At the TM level, Al2SSe2 (space group No. 109) (at 1 GPa) shows a harmonic mean of the directional hole effective masses of 0.495 m_e.
At the DFT-LDA level, C10H8Br2F2N2Pd (space group No. 2) (remark: doubtful) shows a harmonic mean of the directional hole effective masses of 3.423 m_e.